Computed values

HfZrCl8 in P2 (-1.5% biaxial strain in the (001) plane) was studied in rev-vdW-DF2, where its volume equals 26.5 Å³/atom.

AlBP2 in Pm (-1% uniaxial strain along [001]) was studied in GGA-PBE, where its hole mass (harmonic mean over directions) equals 0.363 m_e, its energy relative to the unstrained cell equals 1.294 meV/atom and its uniaxial stress, positive in tension equals -2.415 GPa.